Simulation summary

compound  case  method  remark  enthalpy minus the summed enthalpies of the isolated reactants, all at 298 K [kJ/mol]
reactant complex of the gas-phase ligand exchange ScCp2Cl + AlCl3 → ScCpCl2 + AlCpCl2  singlet  r2SCAN-D4//ωB97X-D3(BJ)  not checked against measurements  -172.9